Calculated properties

| compound | space group | system | functional | remark | result |
|---|---|---|---|---|---|
| WPt$_5$ | P4/mmm | external pressure of 15 GPa | PBEsol | - | volume per atom 14 Å³/atom |
| C$_{20}$H$_{10}$N$_4$S$_2$ | P$\bar{1}$ | external pressure of 3 GPa | PET-OMat-S+D3(BJ) (machine-learned potential) | - | volume per atom 10 Å³/atom |
| Rh$_2$Pt$_3$ | R$\bar{3}$m | - | vdW-DF | doubtful: it includes the strain energy of another functional's geometry | ΔE$_f$ 0.0 eV atom⁻¹ |
| Pt4BSi | C2/m | - | PBEsol | - | volume per atom 14 Å³/atom |